First-principles data

We ran SevenNet-l3i5 (machine-learned potential) on GdY5 intermetallic (Amm2, #38) and found that its incompressibility is 39 GPa.

When Hf2CoNi2PtSi4 (Cm, #8) is calculated with r²SCAN, the density of states N(E) averaged over approximately E_F ± 0.4 eV is 0.398 states/eV per atom, the spin polarisation near the Fermi level is -6.75 % and the largest atomic spin magnetic moment is 1.067 μ_B.